Simulation summary

crystal; space group; theory; mean electron mass [electron masses]
B₇N₄P₃; I-4m2, No. 119; DFT (PBEsol); 0.32